Computed values

At the HISS level, selenium at the silicon position in zinc-blende Si0.5Ge0.5 [F-43m, cubic] (chemically ordered alloy, total spin moment of 1 μ_B in the +1 charge state and 0 μ_B in the 0 charge state) (remark: this method missed its lab check) shows a trap level E_t − E_v (+/0) of 1.04 eV and a trap depth E_c − E_t (+/0) of 0.31 eV.
According to DD-RSH-CAM + a hydrogenic model with r2SCAN's band mass, interstitial B in 1T-HfS2 [P-3m1] (remark: a lower state may be missing; this method missed its lab check) has a trap level E_t − E_v (2+/+) of 1.95 eV, a trap depth E_c − E_t (2+/+) of 0.10 eV, a trap level E_t − E_v (+/0) of 2.02 eV and a trap depth E_c − E_t (+/0) of 0.02 eV.
At the DD-RSH-CAM level, silver at the hafnium position in monoclinic HfO2 (remark: less sure for a partly filled d or f shell) shows a trap level E_t − E_v (2−/3−) of 3.45 eV and a trap depth E_c − E_t (2−/3−) of 3.33 eV.
At the DD-r2SCAN level, a vacant nitrogen site in beta-Si3N4 (N site surrounded by 3 Si atoms averaging 1.74 Å away, m_tot(q = -2) = 1 μB, m_tot(q = -3) = 0 μB) shows a trap level E_t − E_v (2−/3−) of 6.13 eV and a trap depth E_c − E_t (2−/3−) of 0.83 eV.
According to hybrid DFT (HSE06), one N atom replacing one O atom in a-InGaZnO4 cooled at a rate of 3 K ps⁻¹ (O site, original bond lengths Ga–O 1.85 Å, Zn–O 1.97 and 2.14 Å, In–O 2.21 Å) (remark: a learned potential made the glass; not checked against measurements, and a related check on crystals missed; one site in one model; includes a lasting rearrangement of the glass) has a trap level E_t − E_v (+/−) of 1.47 eV.
According to rev-vdW-DF2, interstitial Se inside the layer in free-standing monolayer WSSe (Janus 2H) (remark: the same atoms are lower as another defect; such values missed their lab check) has a trap level E_t − E_v (0/−) of 1.98 eV, a trap depth E_c − E_t (0/−) of -0.23 eV, a position of the 0/-1 defect transition level relative to E_vac of -3.66 eV, a trap level E_t − E_v (−/2−) of 2.23 eV, a trap depth E_c − E_t (−/2−) of -0.49 eV and a position of the -1/-2 defect transition level relative to E_vac of -3.41 eV.
At the DD-PBE0 on r2SCAN geometries level, Au interstitial in hydrogenated amorphous silicon (a-Si:H, 10 at.% H) (average of the lowest-energy sites of the cells) (remark: not checked against measurements; a learned potential made the glass) shows a trap level E_t − E_v (+/−) of 0.59 eV.
According to r2SCAN+rVV10+SOC, cobalt adatom on a free-standing trigonal-prismatic (2H) MoTe2 monolayer (remark: the same atoms are lower as another defect; such values missed their lab check) has a trap level E_t − E_v (+/0) of 0.41 eV, a trap depth E_c − E_t (+/0) of 0.62 eV, a position of the +1/0 defect transition level relative to E_vac of -4.53 eV, a trap level E_t − E_v (0/−) of 1.16 eV, a trap depth E_c − E_t (0/−) of -0.13 eV and a position of the 0/-1 defect transition level relative to E_vac of -3.78 eV.
According to DD-RSH-CAM, interstitial Ru in cubic BAs [F-43m] (remark: a lower state may be missing; less sure for a partly filled d or f shell; a charge may not be stable; this method missed its lab check) has a trap level E_t − E_v (0/−) of 1.73 eV and a trap depth E_c − E_t (0/−) of 0.07 eV.
According to DFT (r2SCAN), nitrogen at the oxygen position in wurtzite ZnO [P63mc, hexagonal] (net spin moment: 2 μB for charge +1, 1 μB for charge 0) (remark: one charge is never the lowest (negative U); one charge would lose its carrier to a band; this method missed its lab check) has a trap level E_t − E_v (+/0) of -0.10 eV and a trap depth E_c − E_t (+/0) of 1.36 eV.
According to hybrid DFT (HSE06), interstitial Mo in Ta3N5 [Cmcm] (remark: a lower state may be missing; less sure for a partly filled d or f shell; an unsure finite-size correction; a charge may not be stable; this method missed its lab check) has a trap level E_t − E_v (6+/5+) of 0.63 eV and a trap depth E_c − E_t (6+/5+) of 1.65 eV.
According to hybrid DFT (HSE06), interstitial Cr in ZrO2 [P42/nmc] (remark: a lower state may be missing; less sure for a partly filled d or f shell; a charge may not be stable; the host's gap may be too narrow; this method missed its lab check) has a trap level E_t − E_v (4+/3+) of 1.46 eV and a trap depth E_c − E_t (4+/3+) of 4.28 eV.
According to DD-RSH-CAM, Si on Hf's site in HfZrO4 [P-1] (an ordered alloy) (remark: the carriers may be the host's own; a charge may not be stable) has a trap level E_t − E_v (4+/2+) of 1.24 eV, a trap depth E_c − E_t (4+/2+) of 5.28 eV, a trap level E_t − E_v (2+/0) of 1.97 eV and a trap depth E_c − E_t (2+/0) of 4.54 eV.
At the r2SCAN+rVV10 level, the intralayer Se interstitial in freestanding monolayer 2H-WSe2 under 2% biaxial compressive strain (remark: the same atoms are lower as another defect; such values missed their lab check) shows a trap level E_t − E_v (2+/+) of -0.27 eV, a trap depth E_c − E_t (2+/+) of 2.04 eV, a position of the +2/+1 defect transition level relative to E_vac of -5.53 eV, a trap level E_t − E_v (+/0) of 0.63 eV, a trap depth E_c − E_t (+/0) of 1.14 eV and a position of the +1/0 defect transition level relative to E_vac of -4.64 eV.
At the DD-RSH-CAM + a hydrogenic model with r2SCAN's band mass level, interstitial H in rutile GeO2 [P42/mnm] (remark: the host's gap may be too wide; this method missed its lab check) shows a trap level E_t − E_v (+/0) of 5.21 eV and a trap depth E_c − E_t (+/0) of 0.02 eV.
At the r2SCAN+rVV10 on r2SCAN geometries level, an interstitial In atom in a-SiOₓ (x = 1.5) (average of the lowest-energy sites of the cells) (remark: not checked against measurements; the glass is a bond-switching model; charge or spin leaves the guest in some cells; a charge between them is left out, as it didn't stay on the guest; inside a band) shows a trap level E_t − E_v (3+/+) of -0.83 eV.
According to hybrid DFT (HSE06), Er on Si's site in diamond cubic Si [Fd-3m] (remark: not converged with the cell's size; a charge may not be stable; not checked against measurements; 4f levels left out) has a trap level E_t − E_v (+/0) of 0.36 eV, a trap depth E_c − E_t (+/0) of 0.78 eV, a trap level E_t − E_v (0/−) of 0.56 eV and a trap depth E_c − E_t (0/−) of 0.59 eV. Measurements on Si (Fd-3m) find a defect level below the conduction band of 170 meV (for Er, donor, Er-related defect, thermal activation energy of photocurrent, junction photocurrent spectroscopy).
According to dielectric-dependent range-separated hybrid r2SCAN, P_Sn in free-standing monolayer 1T-SnS2 (remark: such values missed their lab check) has a trap level E_t − E_v (+/0) of 1.94 eV, a trap depth E_c − E_t (+/0) of 1.64 eV, a position of the +1/0 defect transition level relative to E_vac of -6.08 eV, a trap level E_t − E_v (0/−) of 2.41 eV, a trap depth E_c − E_t (0/−) of 1.17 eV and a position of the 0/-1 defect transition level relative to E_vac of -5.62 eV.
According to G0W0 from r2SCAN + r2SCAN relaxation energies, Sb on S's site in zinc-blende CdS [F-43m] (remark: a charge may not be stable; an unsure finite-size correction; may be too deep; not converged with the cell's size; not checked against measurements) has a trap level E_t − E_v (5+/3+) of 0.12 eV.
At the hybrid DFT (HSE06) level, substitutional N on the O site in amorphous Ga-Zn-O (Ga:Zn = 5:1) (O site, d(Ga–O) = 1.86, 1.89, 1.98 Å in the defect-free cell) (remark: a learned potential made the glass; not checked against measurements, and a related check on crystals missed; one site in one model; may include the glass's own relaxation) shows a trap level E_t − E_v (+/−) of 1.56 eV.
According to r2SCAN with HSE06 band edges, phosphorus at the aluminum position in corundum (Al2O3) (remark: an unsure finite-size correction; the host's gap may be too narrow) has a trap level E_t − E_v (2−/4−) of 7.32 eV and a trap depth E_c − E_t (2−/4−) of 0.79 eV.
At the r2SCAN+rVV10 level, the Pd adatom on free-standing penta-PdS2 monolayer (remark: such values missed their lab check) shows a trap level E_t − E_v (+/0) of -0.24 eV, a trap depth E_c − E_t (+/0) of 1.67 eV, a position of the +1/0 defect transition level relative to E_vac of -5.99 eV, a trap level E_t − E_v (0/−) of 1.52 eV, a trap depth E_c − E_t (0/−) of -0.08 eV and a position of the 0/-1 defect transition level relative to E_vac of -4.24 eV.
According to r2SCAN+rVV10 with HSE06 band edges, interstitial ruthenium in orthorhombic GeSe (remark: a lower state may be missing; less sure for a partly filled d or f shell) has a trap level E_t − E_v (2+/0) of 0.53 eV and a trap depth E_c − E_t (2+/0) of 0.83 eV.
At the HISS level, B on C's site in 4H-SiC [P63mc] (on the quasi-cubic site of C, net spin 1 μB at charge 0 and 0 μB at charge -1) (remark: this method missed its lab check) shows a trap level E_t − E_v (0/−) of 0.82 eV and a trap depth E_c − E_t (0/−) of 2.86 eV. As measured, SiC (4H, P63mc) has a defect level above the valence band of 0.35 eV (for B, acceptor, shallow level).